hexagonal TiCuAl (P-6m2, No. 187); r²SCAN; volume per atom 14.6 Å³/atom
CsVS2 (C2/c); MS1; largest local magnetic moment (spin contribution) 0.000 μB
trigonal Sc2C (P-3m1, No. 164), (10-10) face, 8.5 Å thick; LDA; density of states N(E) averaged over approximately E_F ± 0.2 eV 1.152 states/eV per atom
tetragonal ZrPd5Zn4 (P4/mmm, No. 123); GGA-PBEsol; density of states N(E) averaged over approximately E_F ± 0.4 eV 0.425 states/eV per atom
Al; r²SCAN (remark: doubtful: the k-mesh, or the interpolation on it, may be too coarse); density of states N(E) averaged over approximately E_F ± 0.4 eV 0.378 states/eV per atom
HfPt4S2Se8, Br_{Se} (site 6 of 8) in a sheet, 1-in-16 replacement; GGA-PBEsol (remark: doubtful: this method may have relaxed the cell to another structure than the given one); vacuum work function 4.59 eV
TiSnS4 (Pnc2); LDA; density of states N(E) averaged over approximately E_F ± 0.4 eV 0.275 states/eV per atom
CdZnSeTe (I212121), Bi substituting for Se (site 2 of 2), 1 in 8; mBEEF (remark: doubtful: it includes the strain energy of another functional's geometry); ΔE_sub 2.20 eV
rhombohedral Ga3Al2P3Sb2 (R3m, No. 160), (11-20) face, 8.1 Å thick; LDA (remark: doubtful: it includes the strain energy of another functional's geometry); surface energy σ 0.71 J m⁻²
orthorhombic YSc2PtGa3Ge2 (Amm2, No. 38), (0 1 0) face, 5.9 Å thick; r²SCAN; calculated bandgap energy 0.00 eV
monoclinic CdHgZn2Te4 (Cm, No. 8), (0 1 0) face, 6.6 Å thick; HSE06; calculated minimum direct band gap 2.422 eV
monoclinic SrAuSbSe3 (P2_1/m, No. 11), La_{Sr}, 1-in-4 replacement; MACE-MPA-0 (machine-learned potential); ΔE_sub -0.59 eV
orthorhombic SnGeTe3 (Ima2, No. 46); r²SCAN; density of states N(E) averaged over approximately E_F ± 0.2 eV 0.358 states/eV per atom
orthorhombic SnSi3C2Ge2 (Fmm2, No. 42); GFN1-xTB (tight binding) (remark: doubtful: it relaxed to a cell whose proportions differ from the given one's by over 8%); density of states N(E) averaged over approximately E_F ± 0.4 eV 0.164 states/eV per atom
La2MnPd3Sb4 (C222), In substituting for Sb (site 2 of 3), 1 in 12; GGA-PBEsol (remark: not the ground state); lattice parameter along the a axis 6.371 angstrom; lattice constant b 6.377 angstrom; c lattice constant 10.93 angstrom; doped-site bond distance d_avg, averaged over the 4 nearest neighbours 2.696 angstrom; per-atom volume change ΔV/V_0 -0.508 %
orthorhombic CuSbS (Pnma, No. 62); SevenNet-0 (machine-learned potential); E_form -0.17 eV per atom
tetragonal Cr2AgS4 (I4_1/amd, No. 141), Hg_{Ag}, 1-in-4 replacement; LDA; density of states N(E) averaged over approximately E_F ± 0.4 eV 0.392 states/eV per atom; spin polarization P close to the Fermi level 83.21 %; total magnetization of the cell 21.09 μB; largest local magnetic moment (spin contribution) 3.011 μB
Sr6Hg4Sn3Ge (C2); LDA (remark: doubtful: it includes the strain energy of another functional's geometry); E_form -0.66 eV per atom
Ba6IrO2 (C2/m); rev-vdW-DF2; density of states N(E) averaged over approximately E_F ± 0.4 eV 0.613 states/eV per atom
triclinic Pb3Sn2HgTe6 (P-1, No. 2), Sb_{Te} (next to 3 Pb and 3 Sn), 1-in-18 replacement; MACE-MPA-0 (machine-learned potential); ΔE_sub 0.91 eV
tetragonal Ca2RhPt3Si4 (P-4m2, No. 115); r²SCAN; lattice parameter along the a axis 4.104 angstrom; c lattice constant 10.11 angstrom
tetragonal CoAl2 (P4/mmm, No. 123), Sn_{Al}, 1-in-16 replacement; HSE06; density of states N(E) averaged over approximately E_F ± 0.4 eV 0.328 states/eV per atom
Co4ZnGa3 (R-3m), (11-20) surface, 10.0 Å film; HSE06 (remark: doubtful: the cells may be in different spin or electronic states, so their differences needn't come from the stated change); density of states N(E) averaged over approximately E_F ± 0.2 eV 0.304 states/eV per atom
monoclinic SrPSe3 (P2_1/c, No. 14), (1 0 0) face, 11.5 Å thick; GGA-PBEsol; average nearest-neighbour interatomic distance 2.369 angstrom; z_max − z_min of the slab's atomic positions 9.475 angstrom; shortest interatomic contact 2.166 angstrom